formula & system & functional & remark & axial ZFS DSS from the spin-spin interaction alone [MHz] & unsigned ZFS E value (electron spin dipolar term only) [MHz] \\
\hline
diamond (C) & nearest-neighbor Al_C–Be_C pair, charge q = +1, electron spin 1, symmetry ≈ C_3v & DD-PBE0 on HSE06 geometries & such values missed their lab check; not corrected for spin contamination & 1473 & 0.00 \\